Simulation summary

TaCoCuAl in P4mm, No. 99, (110) face, 9.9 Å slab by DFT (r2SCAN) → DOS within ~0.2 eV of EF 0.608 states/eV per atom
MgSc4Ag in P4/mmm by r2SCAN-L → DOS within ~0.2 eV of EF 1.764 states/eV per atom
MgYZn in P-62m, No. 189, (10-10) face, 19.3 Å slab by DFT-PBEsol → DOS within ~0.2 eV of EF 0.934 states/eV per atom
Mg4PtPdGe2 in P-6m2, No. 187, (11-20) face, 8.8 Å slab by DFT-PBEsol → DOS within ~0.2 eV of EF 0.229 states/eV per atom